Calculated properties

At the r2SCAN level, Ga<sub>2</sub>Pd<sub>3</sub>La in P6/mmm, no. 191 shows a (ρλ)_max (worst transport axis) of 20.1 ×10⁻¹⁶ Ω m².
At the r2SCAN level, Fe14CoAl in Cmmm shows a (ρλ)_max (worst transport axis) of 13.8 ×10⁻¹⁶ Ω m² and a transport spin polarization P<sub>t</sub> of 70 %.
At the r2SCAN level, AgCu<sub>7</sub> in Cmmm, no. 65 shows a (ρλ)_max (worst transport axis) of 7.61 ×10⁻¹⁶ Ω m².
According to r2SCAN, Y2Rh3PdIn2 in P3m1 has a (ρλ)_max (worst transport axis) of 20.8 ×10⁻¹⁶ Ω m².
At the r2SCAN level, PdRhCa in Imma, no. 74 shows a (ρλ)_max (worst transport axis) of 17.4 ×10⁻¹⁶ Ω m² and a transport spin polarization P<sub>t</sub> of -3 %.
At the r2SCAN level, CuPdSr<sub>6</sub> in R-3, no. 148 shows a (ρλ)_max (worst transport axis) of 40.5 ×10⁻¹⁶ Ω m² and a transport spin polarization P<sub>t</sub> of 4 %.
According to r2SCAN, La4AuIn in P21/m has a (ρλ)_max (worst transport axis) of 32.0 ×10⁻¹⁶ Ω m².
According to r2SCAN, PtFe<sub>8</sub>Nb<sub>3</sub> in P3m1, no. 156 has a (ρλ)_max (worst transport axis) of 20.3 ×10⁻¹⁶ Ω m² and a transport spin polarization P<sub>t</sub> of 1 %.
At the r2SCAN level, Zn<sub>3</sub>Y<sub>7</sub> in Amm2, no. 38 shows a (ρλ)_max (worst transport axis) of 66.6 ×10⁻¹⁶ Ω m².
At the r2SCAN level, MnFeAl2 in Pmm2 shows a (ρλ)_max (worst transport axis) of 34.8 ×10⁻¹⁶ Ω m².
According to r2SCAN, Sn<sub>4</sub>AlAu<sub>3</sub>Sr<sub>2</sub> in P-4m2, no. 115 has a (ρλ)_max (worst transport axis) of 86.4 ×10⁻¹⁶ Ω m².
According to r2SCAN, IrTe<sub>2</sub> in C2/m, no. 12 has a (ρλ)_max (worst transport axis) of 131 ×10⁻¹⁶ Ω m².
According to r2SCAN, Mo<sub>6</sub>SrSe<sub>8</sub> in R-3, no. 148 has a (ρλ)_max (worst transport axis) of 70.6 ×10⁻¹⁶ Ω m².
According to r2SCAN, Sn<sub>8</sub>Au<sub>2</sub>Pt in C2/m, no. 12 has a (ρλ)_max (worst transport axis) of 18.6 ×10⁻¹⁶ Ω m².
According to r2SCAN, BiMg<sub>2</sub> in I4/mmm, no. 139 has a (ρλ)_max (worst transport axis) of 38.3 ×10⁻¹⁶ Ω m².
According to r2SCAN+rVV10, Bi<sub>4</sub>PdRhBa<sub>2</sub> in Amm2, no. 38 has a (ρλ)_max (worst transport axis) of 61.5 ×10⁻¹⁶ Ω m².